Computed values

- carbon on the oxygen site near the interface of a-SiO2 on a-InGaZnO4, 1.2 Å deep in a-SiO2, measured from interface 1: r2SCAN (remark: one site in one model; one charge is only metastable; the same calculation in HSE06 missed its lab check) thermodynamic transition level ε(0/-1) relative to the valence band maximum of amorphous InGaZnO4 1.92 eV, thermodynamic transition level ε(-1/-2) relative to the valence band maximum of amorphous InGaZnO4 3.20 eV
- interstitial F near the a-Al2O3/a-InGaZnO4 interface, located 6.3 Å inside the amorphous InGaZnO4 layer from interface 2, coordinated by 2 In at charge +1 and by 2 In + 1 Zn at charge -1: TASK (remark: one site in one model; includes a wider rearrangement of the stack; involves a charge at which the stack's own anions bond to each other; the defect moves or rebonds away from this site; not converged with the cell's size; its depth differs with its charge; the same calculation in HSE06 missed its lab check) thermodynamic transition level ε(+1/-1) relative to the valence band maximum of amorphous InGaZnO4 0.24 eV
- C on O's site near the interface of amorphous HfO2 on amorphous InGaZnO4, 0.9 Å into the amorphous InGaZnO4 from interface 1: r2SCAN (remark: one site in one model; the glass itself may hold the carrier; includes a wider rearrangement of the stack; its depth differs with its charge; the same calculation in HSE06 missed its lab check) thermodynamic transition level ε(+6/+4) relative to the valence band maximum of amorphous InGaZnO4 0.85 eV